DFT results

LAK run on hexagonal Ag2 B1 C1 (#187) (remark: doubtful: it includes the strain energy of another functional's geometry) finished: alloy formation enthalpy from the P63/mmc parent compounds AgB and AgC = -81.56 meV atom⁻¹